DFT results

CeNbO₄ in I4₁/a, no. 88
functional: DFT-r2SCAN
remark: the magnetic order is undecided
maximum local magnetic moment: 0.94 Bohr magnetons
μ_0M_s: 0.14 T
FM stabilisation energy against the most favourable competing order: 0.0 meV per magnetic atom